{"compound": "YNbO2(SeO3)2", "space_group": "Cmce", "method": "r2SCAN", "V_zz(Y) [×10²¹ V/m²]": 4.00, "yttrium electric field gradient (EFG) asymmetry parameter": 0.06, "V_zz(Nb) [×10²¹ V/m²]": 14.7, "niobium electric field gradient (EFG) asymmetry parameter": 0.33, "absolute value of the nuclear quadrupole coupling constant of niobium [MHz]": 114, "highest Nb NQR frequency [MHz]": 18.8}
{"compound": "intermetallic TaVCrRu", "space_group": "P4mm, no. 99", "method": "r2SCAN", "V_zz(Ru) [×10²¹ V/m²]": -1.59, "ruthenium electric field gradient (EFG) asymmetry parameter": 0.00, "absolute value of the nuclear quadrupole coupling constant of ruthenium [MHz]": 17.7, "highest Ru NQR frequency [MHz]": 5.31}
{"compound": "YPd12Bi3", "space_group": "P4/mmm", "method": "r2SCAN", "V_zz(Y) [×10²¹ V/m²]": 1.48, "yttrium electric field gradient (EFG) asymmetry parameter": 0.00}
{"compound": "hafnium tin arsenide (Hf₆Sn₂As)", "space_group": "P6̄2m, no. 189", "method": "r2SCAN", "V_zz(Sn) [×10²¹ V/m²]": 8.10, "tin electric field gradient (EFG) asymmetry parameter": 0.00, "V_zz(As) [×10²¹ V/m²]": -6.46, "arsenic electric field gradient (EFG) asymmetry parameter": 0.00, "absolute value of the nuclear quadrupole coupling constant of arsenic [MHz]": 48.6, "highest As NQR frequency [MHz]": 24.3}
{"compound": "Na₂GaBS₄", "space_group": "I4̄, no. 82", "method": "r2SCAN", "V_zz(Ga) [×10²¹ V/m²]": 3.72, "gallium electric field gradient (EFG) asymmetry parameter": 0.00, "absolute value of the nuclear quadrupole coupling constant of gallium [MHz]": 15.4, "highest Ga NQR frequency [MHz]": 7.69, "V_zz(B) [×10²¹ V/m²]": 0.21, "boron electric field gradient (EFG) asymmetry parameter": 0.00}
{"compound": "Ti3Co", "space_group": "Pnma", "method": "r2SCAN", "V_zz(Co) [×10²¹ V/m²]": 8.82, "cobalt electric field gradient (EFG) asymmetry parameter": 0.01, "absolute value of the nuclear quadrupole coupling constant of cobalt [MHz]": 89.5, "highest Co NQR frequency [MHz]": 19.2}
{"compound": "Cu(NH₃)Cl", "space_group": "I2₁3, no. 199", "method": "r2SCAN+rVV10", "V_zz(Cu) [×10²¹ V/m²]": -11.1, "copper electric field gradient (EFG) asymmetry parameter": 0.00, "absolute value of the nuclear quadrupole coupling constant of copper [MHz]": 58.9, "highest Cu NQR frequency [MHz]": 29.4, "V_zz(N) [×10²¹ V/m²]": -4.42, "nitrogen electric field gradient (EFG) asymmetry parameter": 0.00}
{"compound": "intermetallic Ca₂InSn", "space_group": "P4/mmm, no. 123", "method": "r2SCAN", "V_zz(Ca) [×10²¹ V/m²]": 0.00, "V_zz(In) [×10²¹ V/m²]": 5.46, "indium electric field gradient (EFG) asymmetry parameter": 0.00, "absolute value of the nuclear quadrupole coupling constant of indium [MHz]": 102, "highest In NQR frequency [MHz]": 17.0, "V_zz(Sn) [×10²¹ V/m²]": -1.39}
{"compound": "Sc2TlP", "space_group": "R-3m", "method": "r2SCAN", "V_zz(Sc) [×10²¹ V/m²]": 0.41, "scandium electric field gradient (EFG) asymmetry parameter": 0.00, "absolute value of the nuclear quadrupole coupling constant of scandium [MHz]": 2.21, "highest Sc NQR frequency [MHz]": 0.473, "V_zz(Tl) [×10²¹ V/m²]": -63.1, "thallium electric field gradient (EFG) asymmetry parameter": 0.00}
{"compound": "intermetallic La₂MgNi", "space_group": "P4/mmm, no. 123", "method": "r2SCAN", "V_zz(La) [×10²¹ V/m²]": 1.00, "lanthanum electric field gradient (EFG) asymmetry parameter": 0.00, "absolute value of the nuclear quadrupole coupling constant of lanthanum [MHz]": 4.96, "highest La NQR frequency [MHz]": 1.06, "V_zz(Mg) [×10²¹ V/m²]": -0.03, "V_zz(Ni) [×10²¹ V/m²]": 0.03}
{"compound": "MnNbTe2", "space_group": "Cmce", "method": "r2SCAN+rVV10", "V_zz(Mn) [×10²¹ V/m²]": -4.13, "manganese electric field gradient (EFG) asymmetry parameter": 0.78, "absolute value of the nuclear quadrupole coupling constant of manganese [MHz]": 33.0, "highest Mn NQR frequency [MHz]": 9.05, "V_zz(Nb) [×10²¹ V/m²]": 6.49, "niobium electric field gradient (EFG) asymmetry parameter": 0.92}
{"compound": "bismuth molybdenum oxide (Bi₂MoO₆)", "space_group": "P4₂/mnm, no. 136", "method": "r2SCAN", "V_zz(Bi) [×10²¹ V/m²]": 10.8, "bismuth electric field gradient (EFG) asymmetry parameter": 0.36, "absolute value of the nuclear quadrupole coupling constant of bismuth [MHz]": 111, "highest Bi NQR frequency [MHz]": 18.2, "V_zz(Mo) [×10²¹ V/m²]": -8.63, "molybdenum electric field gradient (EFG) asymmetry parameter": 0.84}
{"compound": "rubidium yttrium actinium oxide (Rb₃YAc₂O₆)", "space_group": "C2/m, no. 12", "method": "r2SCAN", "V_zz(Y) [×10²¹ V/m²]": 6.18, "yttrium electric field gradient (EFG) asymmetry parameter": 0.00, "V_zz(Ac) [×10²¹ V/m²]": 49.6, "actinium electric field gradient (EFG) asymmetry parameter": 0.01}
{"compound": "TlMnGeCl₆", "space_group": "P312, no. 149", "method": "r2SCAN+U+rVV10", "V_zz(Ge) [×10²¹ V/m²]": 0.048, "germanium electric field gradient (EFG) asymmetry parameter": 0.01, "absolute value of the nuclear quadrupole coupling constant of germanium [MHz]": 0.227, "highest Ge NQR frequency [MHz]": 0.038, "V_zz(Cl) [×10²¹ V/m²]": 12.0, "chlorine electric field gradient (EFG) asymmetry parameter": 0.79}
{"compound": "Ag₂VO₂(PO₄)", "space_group": "C2/m, no. 12", "method": "r2SCAN", "V_zz(P) [×10²¹ V/m²]": -1.14, "phosphorus electric field gradient (EFG) asymmetry parameter": 0.64}
{"compound": "niobium cobalt aluminum antimonide (Nb₂Co₂AlSb)", "space_group": "I4̄2d, no. 122", "method": "r2SCAN", "V_zz(Nb) [×10²¹ V/m²]": -2.99, "niobium electric field gradient (EFG) asymmetry parameter": 0.89, "absolute value of the nuclear quadrupole coupling constant of niobium [MHz]": 23.2, "highest Nb NQR frequency [MHz]": 3.60, "V_zz(Co) [×10²¹ V/m²]": 3.24, "cobalt electric field gradient (EFG) asymmetry parameter": 0.94}
{"compound": "cobalt platinum ruthenium oxide (CoPtRuO₆)", "space_group": "P3̄1c, no. 163", "method": "r2SCAN+U", "V_zz(Co) [×10²¹ V/m²]": 10.0, "cobalt electric field gradient (EFG) asymmetry parameter": 0.00, "absolute value of the nuclear quadrupole coupling constant of cobalt [MHz]": 102, "highest Co NQR frequency [MHz]": 21.8, "V_zz(Ru) [×10²¹ V/m²]": 3.92, "ruthenium electric field gradient (EFG) asymmetry parameter": 0.00}
{"compound": "GdTeCl", "space_group": "P4/nmm", "method": "r2SCAN+rVV10", "V_zz(Cl) [×10²¹ V/m²]": 5.22, "chlorine electric field gradient (EFG) asymmetry parameter": 0.00, "absolute value of the nuclear quadrupole coupling constant of chlorine [MHz]": 10.3, "highest Cl NQR frequency [MHz]": 5.16}
{"compound": "NaAg(CN)2", "space_group": "C2/c", "method": "r2SCAN", "V_zz(C) [×10²¹ V/m²]": -6.43, "carbon electric field gradient (EFG) asymmetry parameter": 0.00, "V_zz(N) [×10²¹ V/m²]": -7.68, "nitrogen electric field gradient (EFG) asymmetry parameter": 0.01, "absolute value of the nuclear quadrupole coupling constant of nitrogen [MHz]": 3.80, "highest N NQR frequency [MHz]": 2.86}
{"compound": "Ca2MnVO6", "space_group": "P21/m", "method": "r2SCAN+U", "V_zz(Mn) [×10²¹ V/m²]": -2.67, "manganese electric field gradient (EFG) asymmetry parameter": 0.15, "absolute value of the nuclear quadrupole coupling constant of manganese [MHz]": 21.3, "highest Mn NQR frequency [MHz]": 6.36, "V_zz(V) [×10²¹ V/m²]": -6.06, "vanadium electric field gradient (EFG) asymmetry parameter": 0.29}
{"compound": "silver niobium telluride (Ag₃NbTe₄)", "space_group": "P4̄3m, no. 215", "method": "r2SCAN+rVV10", "V_zz(Ag) [×10²¹ V/m²]": -4.16, "silver electric field gradient (EFG) asymmetry parameter": 0.00, "V_zz(Nb) [×10²¹ V/m²]": 0.00, "V_zz(Te) [×10²¹ V/m²]": -6.34, "tellurium electric field gradient (EFG) asymmetry parameter": 0.00}
{"compound": "intermetallic MgAg₂In", "space_group": "P6₃/mmc, no. 194", "method": "r2SCAN", "V_zz(Mg) [×10²¹ V/m²]": -0.63, "magnesium electric field gradient (EFG) asymmetry parameter": 0.00, "absolute value of the nuclear quadrupole coupling constant of magnesium [MHz]": 3.02, "highest Mg NQR frequency [MHz]": 0.907, "V_zz(Ag) [×10²¹ V/m²]": -2.38, "silver electric field gradient (EFG) asymmetry parameter": 0.00}
{"compound": "magnesium iron palladium oxide (MgFe₂PdO₆)", "space_group": "R3, no. 146", "method": "r2SCAN+U", "V_zz(Mg) [×10²¹ V/m²]": 0.48, "magnesium electric field gradient (EFG) asymmetry parameter": 0.00, "absolute value of the nuclear quadrupole coupling constant of magnesium [MHz]": 2.29, "highest Mg NQR frequency [MHz]": 0.686}
{"compound": "calcium manganese chloride (CaMn₅Cl₁₂)", "space_group": "C2/m, no. 12", "method": "r2SCAN+U+rVV10", "V_zz(Ca) [×10²¹ V/m²]": 0.94, "calcium electric field gradient (EFG) asymmetry parameter": 0.00, "absolute value of the nuclear quadrupole coupling constant of calcium [MHz]": 0.927, "highest Ca NQR frequency [MHz]": 0.199}